First-principles data

Within DFT-PBEsol, Ni₃In in P6₃/mmc (-2.4% uniaxial strain along [1-100], other dimensions held) (remark: without LO-TO splitting) is found to have a highest phonon wavenumber at q = 0 (without LO–TO splitting) of 283 1/cm.